[rev-vdW-DF2] adsorbed Al(CH3) on Al-terminated Al3Ti(110): shortest Al–Ti bond length between adsorbate and surface = 2.57 Å, shortest aluminum-aluminum bond from adsorbate to surface = 2.90 Å, Al–C bond length in the adsorbate = 1.97 Å, C–H bond length in the adsorbate = 1.10 Å
[rev-vdW-DF2] Al(CH3CH(CH2)CH3) adsorbed on Al-terminated γ-TiAl(110): shortest Al–Ti bond length between adsorbate and surface = 2.58 Å, shortest aluminum-aluminum bond from adsorbate to surface = 2.83 Å, Al–C bond length in the adsorbate = 2.00 Å, longest C–C bond in the adsorbed species = 1.54 Å